Calculated properties

Formula  Case  Theory  Remark  Average phonon-defect scattering rate at 2 THz due to force-constant changes only [ns⁻¹]  Average phonon-defect scattering rate at 3 THz due to force-constant changes only [ns⁻¹]  Average phonon-defect scattering rate at 4 THz due to force-constant changes only [ns⁻¹]  Average phonon-defect scattering rate at 6 THz due to force-constant changes only [ns⁻¹]  Average phonon-defect scattering rate at 8 THz due to force-constant changes only [ns⁻¹]  Average phonon-defect scattering rate at 12 THz due to force-constant changes only [ns⁻¹]
4H-SiC  point defect Mn(Si), 4H polytype, quasi-cubic Si site, q = -2, spin moment 5 μB, defect density 1e20 cm⁻³, without phonon-carrier scattering  r²SCAN + T-matrix and Boltzmann transport  this method missed its lab check on dopants that give free carriers; the defect's scattering is probably a little low; leaves out scattering by the defect's spin or reorientation  0.11  0.56  2.0  26  150  86